First-principles data

crystal & system & theory & remark & result \\
\hline
hydroxylated monoclinic ZrO2(-111), with 2.3 terminal OH, 2.3 bridging OH and 2.3 H2O per nm² & recoil ejection of H2O from the surface, kick along the outward normal to the group H2O as a whole, which has 1 O-Zr bond to the surface and whose O lies 0.23 Å below the highest atom, 1.33 nm² cell at 0 K, one trajectory after a recoil of 1.494 eV & r²SCAN molecular dynamics & may be off, as the trajectory didn't conserve energy well & force pulling the H$_{2}$O fragment back toward the surface at 13.3 fs 0.97 eV/Å; force pulling the H$_{2}$O fragment back toward the surface at 29.8 fs 0.56 eV/Å; force pulling the H$_{2}$O fragment back toward the surface at 49.3 fs 0.40 eV/Å; force pulling the H$_{2}$O fragment back toward the surface at 71.8 fs 0.20 eV/Å; force pulling the H$_{2}$O fragment back toward the surface at 98.8 fs 0.12 eV/Å \\
OH-terminated a-Al$_{2}$O$_{3}$, reconstructed, then dosed with HF at 5.4 nm⁻² & recoil ejection of H2O from the surface, H$_{2}$O given 1.136 eV along the outward surface normal as one unit, without covalent bonds to the substrate, O 0.96 Å beneath the top atom, 1.11 nm² cell, T = 0 K, one MD run & r²SCAN molecular dynamics & may be off, as the trajectory didn't conserve energy well; a learned potential made the glass & force pulling the H$_{2}$O fragment back toward the surface at 16.3 fs 0.60 eV/Å; force pulling the H$_{2}$O fragment back toward the surface at 32.8 fs 0.33 eV/Å; force pulling the H$_{2}$O fragment back toward the surface at 52.3 fs 0.21 eV/Å; force pulling the H$_{2}$O fragment back toward the surface at 74.8 fs 0.20 eV/Å; force pulling the H$_{2}$O fragment back toward the surface at 98.8 fs 0.14 eV/Å; force pulling the H$_{2}$O fragment back toward the surface at 125.8 fs 0.15 eV/Å \\